Simulation summary

## monoclinic ordered Sr$_{0.5}$Ca$_{0.5}$Mg$_2$Bi$_2$ in P2/m
PBE results
remark: doubtful
conduction-band effective mass: 0.26 m0

## pyrite-type RuS$_2$, at 6 GPa
r²SCAN results
conduction-band effective mass: 0.36 m0

## CdAlGaTe4 in I-4
LDA results
conduction-band effective mass: 0.13 m0

## PbSe, sheet, +1% uniaxial strain in its plane, at right angles to a shortest lattice vector
r²SCAN results
conduction-band effective mass: 0.14 m0

## trigonal ordered Ga$_{0.5}$Al$_{0.5}$As in P3m1, -1.5% biaxial strain in the (0001) plane
PBE results
remark: doubtful
conduction-band effective mass: 0.08 m0

## rhombohedral ordered Mg$_{0.5}$Cd$_{0.5}$Si$_{0.5}$Ge$_{0.5}$O$_3$ in R3, +1.5% biaxial strain in the (0001) plane
PBE results
conduction-band effective mass: 0.29 m0

## CuInCl4 in P2/m
r²SCAN results
conduction-band effective mass: 0.58 m0

## γ-Mg$_2$SiO$_4$, -2.4% uniaxial strain along [110], other dimensions held
PBEsol results
conduction-band effective mass: 0.39 m0

## tetragonal GeSi$_2$ in I$\bar{4}$m2, +1% uniaxial strain along [001]
GLLB-SC results
conduction-band effective mass: 0.28 m0

## tetragonal ordered SrHf$_{0.5}$Zr$_{0.5}$O$_3$ in P4mm
r²SCAN results
remark: doubtful: the result may have an error that comes from the set-up or the analysis
conduction-band effective mass: 0.63 m0

## chalcopyrite MgSiP$_2$ in I$\bar{4}$2d, +3% biaxial strain in the (001) plane
mBJ results
conduction-band effective mass: 0.40 m0

## LiCaAlF6 in P-31c, -1.5% biaxial strain in the (0001) plane
PBEsol results
conduction-band effective mass: 0.59 m0

## orthorhombic GaAlO$_3$ in Pmn2$_1$
PBEsol results
conduction-band effective mass: 0.39 m0

## monoclinic ordered SnS$_{1.5}$Se$_{0.5}$ in Cm, +2.4% biaxial strain in the (100) plane, other dimensions held
PBE+D3(BJ) results
remark: doubtful
conduction-band effective mass: 0.37 m0

## monoclinic Cu$_2$PbO$_2$ in C2/c, -2.25% biaxial strain in the (001) plane
PBE+rVV10L results
conduction-band effective mass: 0.41 m0

## cubic RbBr in Fm$\bar{3}$m, on the lattice of RbI
RPBE results
conduction-band effective mass: 0.47 m0

## GeSe, sheet, +1.5% biaxial strain in its plane
WC results
conduction-band effective mass: 0.23 m0

## orthorhombic ordered Sn$_{0.25}$Si$_{0.75}$O$_2$ in Pmmm, +2% biaxial strain in the (001) plane
PBEsol results
conduction-band effective mass: 0.32 m0

## triclinic H$_2$TeO$_3$ in P1, at 10 GPa
PBEsol results
conduction-band effective mass: 0.68 m0

## Zn2SeTe in P3m1
PBE results
conduction-band effective mass: 0.08 m0

## trigonal Cd$_3$Pb$_3$S$_5$Se in P3m1
PBE results
conduction-band effective mass: 0.79 m0

## tetragonal ordered Cs$_{0.6}$Rb$_{0.4}$Br$_{0.4}$I$_{0.6}$ in I4/mmm, +1.6% uniaxial strain along [001]
PBEsol results
conduction-band effective mass: 0.36 m0

## CdZn3S4 in P3m1, +6.75% shear strain between [0001] and [11-20]
PBE results
conduction-band effective mass: 0.16 m0

## monoclinic La$_2$Lu$_2$N$_3$F$_3$ in Pm
r²SCAN results
conduction-band effective mass: 0.78 m0

## orthorhombic ordered Hf$_{0.5}$Ti$_{0.5}$O$_2$ in Pmn2$_1$, at 5 GPa
optB88-vdW results
remark: doubtful
conduction-band effective mass: 1.54 m0

## rhombohedral ordered Sc$_{0.8}$In$_{0.2}$N in R$\bar{3}$m
PBEsol results
conduction-band effective mass: 0.36 m0

## orthorhombic InGaAlAs$_3$ in Imm2
MS2 results
conduction-band effective mass: 0.07 m0

## Cd6ZnS7 in I-4m2, -1% biaxial strain in the (110) plane
PBE results
conduction-band effective mass: 0.15 m0

## monoclinic ordered ZnGa$_{0.5}$Al$_{1.5}$O$_4$ in Cm, +1.5% biaxial strain in the (001) plane, other dimensions held
PBE results
conduction-band effective mass: 0.28 m0

## tetragonal ordered Ba$_{0.5}$Sr$_{0.5}$Hf$_{0.5}$Ti$_{0.5}$O$_3$ in P4/mmm
optB88-vdW results
conduction-band effective mass: 0.62 m0

## orthorhombic La$_3$TaO$_7$ in Cmmm, +1% biaxial strain in the (001) plane, other dimensions held
PBE results
remark: doubtful
conduction-band effective mass: 0.88 m0

## rhombohedral Tl$_4$Cl$_7$ in R$\bar{3}$m, at 4 GPa
r²SCAN results
conduction-band effective mass: 0.37 m0